Within HSE, Bi2SnS4 (R-3m) is found to have a calculated band gap Eg of 1.1 eV. In experiments on Bi2SnS4 (hexagonal), the band gap is 0.54 eV.
Li2CaSnS4 (I-42m) was studied in r²SCAN, where its optical permittivity ε_opt equals 4.82, its min ω_opt(Γ) equals 97 cm-1 and its highest Γ-point phonon frequency including LO–TO splitting equals 453 cm-1.
Within r²SCAN, from the Fermi surface, hexagonal InTaS2 (P63/mmc) is found to have a ⟨ωp⟩ of 3.99 eV.
tetragonal BaRh2P2 (I4/mmm) was studied in r²SCAN, for the best-conducting or the mean polarisation, where its energy of the first plasmon for the polarisation of highest conductivity or averaged over polarisations equals 11.36 eV.
Within r²SCAN, cubic LuFe4P12 (Im-3) is found to have a V/N of 14 Å³ per atom.
monoclinic SiICl (P21/m) was studied in HSE, where its calculated band gap Eg equals 2.0 eV.
monoclinic Tl2Ge2Se5 (C2/c) was studied in r²SCAN+rVV10, where its E_form equals -0.4 eV/atom.
orthorhombic LiCaAg (Pnma) was studied in r²SCAN, where its width of the transparency window above the lowest plasmon equals 0.00 eV, its bandwidth of hyperbolic dispersion equals 0.00 eV, its chroma in the L*a*b* color space equals 10, its L* equals 92, its a* (redness/greenness) equals -2 and its b* component in CIE L*a*b* color space equals 9.